Computed values

Within HSE06, Co$_{17}$Ge$_7$O$_{32}$ (P$\bar{4}$3m) is found to have a theoretical E$_{gap}$ of 1.7 eV.
Mg4ZrN4 (P-1) was studied in r2SCANh, where its total magnetic moment per atom equals 0.0 μB per atom.
Interstitial B in LuBiO2 (R-3m) was studied in r²SCAN, where its binding energy of a single interstitial B atom equals -1.89 eV, its ΔV on adding one B atom equals 30.5 Å³ and its change in total magnetic moment of the cell on adding one B atom equals 0.00 μ_B.
davemaoite (CaSiO$_3$) (Pm$\bar{3}$m) was studied in HSE06, where its theoretical direct gap E$_g$^dir equals 6.98 eV, its calculated density equals 4.25 g/cm³ and its energy above the convex hull of competing phases equals 226 meV per atom. Experiment gives it a density of 4.2 g/cm³ (cubic perovskite, 298 K).
Within r2SCAN+rVV10, Na$_3$MoCl$_6$ (P$\bar{3}$1c) is found to have a heat of formation of -1.8 eV/atom.
Mn11Sb8 (Pnma) was studied in r²SCAN, where its total magnetic moment per atom equals 0.0 μB per atom.
Sr$_{10}$Fe$_{10}$O$_{27}$ (Pmm2) was studied in r²SCAN (remark: the magnetic order is undecided), where its largest local moment equals 3.62 μ_B, its net magnetization equals 0.00 T, its Fermi-level spin polarization magnitude equals 0.00 % and its energy of the lowest non-ferromagnetic order relative to the ferromagnetic state equals -28 meV per magnetic atom.
The (010) face of AgW$_2$SbO$_8$ (C2/m) was studied in r2SCAN+rVV10, where its electron affinity E$_{ea}$ calculated with a semilocal XC functional equals 3.58 eV and its ionization energy (IE) calculated with a semilocal XC functional equals 5.87 eV.